DFT results

Task: estimate the HISS result for Si dangling-bond defect backed by Ge, O and Si, one each, near the interface of HfO2/SiO2 on Si0.75Ge0.25(001) strained to Si (0.6 Å into the Si0.75Ge0.25 from interface 1, the upper (001) face of Si0.75Ge0.25 against SiO2, total charge +1, reaction: Si-H + H on an anion → bare Si + H2) (remark: one path at one site in one model; the reactants have a lower arrangement; the same calculation in HSE06 missed its lab check).
Answer: E(initial) − E(neutral DB) − E(H2, gas) − E(hole at Si0.75Ge0.25 VBM) -0.37 eV

Task: estimate the HISS result for a Si dangling bond with three Si back-bonds near the SiO2/Si0.75Ge0.25(001) interface, the Si0.75Ge0.25 strained to Si (0.8 Å into the Si0.75Ge0.25 from interface 2, total charge +1, reaction: Si-H + H in a bond of the channel → bare Si + H2) (remark: one path at one site in one model; the H2 is bound to the site; the reactants have a lower arrangement; the same calculation in HSE06 missed its lab check).
Answer: E(initial) − E(neutral DB) − E(H2, gas) − E(hole at Si0.75Ge0.25 VBM) -0.35 eV